{"compound": "amorphous Se0.65Sb0.2Ge0.15", "method": "r2SCAN+rVV10", "remark": "a learned potential made the glass", "harmonic heat capacity (100 K) [J/(g K)]": 0.206, "harmonic heat capacity (150 K) [J/(g K)]": 0.242, "harmonic heat capacity (200 K) [J/(g K)]": 0.260, "harmonic heat capacity (250 K) [J/(g K)]": 0.269, "harmonic heat capacity (300 K) [J/(g K)]": 0.275, "harmonic heat capacity (400 K) [J/(g K)]": 0.280}
{"compound": "amorphous Ti-Cu (50 at.% Cu, balance Ti)", "method": "r2SCAN meta-GGA", "remark": "a learned potential made the glass", "harmonic heat capacity (100 K) [J/(g K)]": 0.269, "harmonic heat capacity (150 K) [J/(g K)]": 0.348, "harmonic heat capacity (200 K) [J/(g K)]": 0.387, "harmonic heat capacity (250 K) [J/(g K)]": 0.407, "harmonic heat capacity (300 K) [J/(g K)]": 0.419, "harmonic heat capacity (400 K) [J/(g K)]": 0.431}
{"compound": "amorphous Ge0.35Te0.29Sb0.24S0.12", "method": "r2SCAN+rVV10", "remark": "a learned potential made the glass", "harmonic heat capacity (100 K) [J/(g K)]": 0.193, "harmonic heat capacity (150 K) [J/(g K)]": 0.224, "harmonic heat capacity (200 K) [J/(g K)]": 0.238, "harmonic heat capacity (250 K) [J/(g K)]": 0.246, "harmonic heat capacity (300 K) [J/(g K)]": 0.250, "harmonic heat capacity (400 K) [J/(g K)]": 0.255}
{"compound": "amorphous S0.58Te0.19Sb0.18Ge0.05", "method": "r2SCAN+rVV10", "remark": "a learned potential made the glass", "harmonic heat capacity (100 K) [J/(g K)]": 0.229, "harmonic heat capacity (150 K) [J/(g K)]": 0.280, "harmonic heat capacity (200 K) [J/(g K)]": 0.309, "harmonic heat capacity (250 K) [J/(g K)]": 0.326, "harmonic heat capacity (300 K) [J/(g K)]": 0.337, "harmonic heat capacity (400 K) [J/(g K)]": 0.348}